PbCdF6 (space group No. 148) by HSE (remark: doubtful: it relaxed to a cell whose proportions differ from the given one's by over 8%) -> computed E_gap 4.26 eV
RhCaP (space group No. 187) by HSE -> computed E_gap 0.00 eV
HgLaPO (space group No. 129) by SCAN+rVV10 -> computed E_gap 0.27 eV
alpha-carbon monoxide (space group No. 198) by HSE06+D3 -> computed E_gap 8.04 eV
IrRbKCsH6 (space group No. 216) by r²SCAN -> computed E_gap 3.48 eV
InLuKCsCl6 (space group No. 146), at the lattice parameters of CsKScInCl6 by TASK -> computed E_gap 4.87 eV
Ga2Ba2O5 (space group No. 12), at the lattice parameters of Ba2In2O5 by GGA-PBEsol -> computed E_gap 1.55 eV
HfCl2IBr (space group Pc) by HSE06+D3 -> computed E_gap 3.77 eV
ScAcTeO6 (space group No. 149) by GGA-PBEsol -> computed E_gap 2.89 eV
Sn2Mo6O (space group No. 225) by DFT-LDA -> computed E_gap 0.00 eV
AlLaZnIn2 (space group I-4m2), on the lattice of MgLaZnIn2 by HSE -> computed E_gap 0.00 eV
ordered NiSn0.5Ge1.5 (space group No. 224) by HSE -> computed E_gap 0.00 eV
AlBa2Te4 (space group No. 11) by HSE -> computed E_gap 0.00 eV
CsAuF6 (space group R-3m), +0.5% biaxial strain in the (0001) plane by HSE -> computed E_gap 4.76 eV
Y3LuB4 (space group Cm), +1.6% biaxial strain in the (001) plane by r²SCAN+SOC -> computed E_gap 0.00 eV
GeIBr (space group No. 12) by DD-RSH-CAM -> computed E_gap 3.09 eV